Computed values

Task: estimate the r²SCAN's bands fitted to HSE06's (with spin-orbit coupling) result for Bi4CuRh4SnIr3Te3Se8 [R3] (temperature: 600, bands: hse06, carriers: electrons, doping: 19).
Answer: HSE06+SOC band gap of the bands used 0.44 eV

Task: estimate the r²SCAN's bands fitted to HSE06's (with spin-orbit coupling) result for Ag3Cu5O4 [C2/m] (temperature: 600, bands: hse06, carriers: electrons, doping: 19).
Answer: HSE06+SOC band gap of the bands used 1.67 eV